Computed values

Cs3In3As2 (R-3m), on the lattice of Cs3Li3As2 by DFT (r2SCAN) → D(E) averaged from about 0.2 eV below to about 0.2 eV above EF 0.985 states/eV per atom
Ti2Fe3Al (P4/mmm) by WC (remark: doubtful: the average over energy may be far from the value at the Fermi level itself, and can even change the other way) → D(E) averaged from about 0.2 eV below to about 0.2 eV above EF 0.959 states/eV per atom